Ag5F4Cl (I4/m) by PET-MAD-S 1.6 (machine-learned potential) → elastic stiffness coefficient c$_{11}$ 77.99 GPa, elastic stiffness coefficient c$_{12}$ 64.96 GPa, elastic stiffness coefficient c$_{13}$ 40.88 GPa, elastic stiffness coefficient c$_{33}$ 77.75 GPa, elastic stiffness coefficient c$_{44}$ -2.88 GPa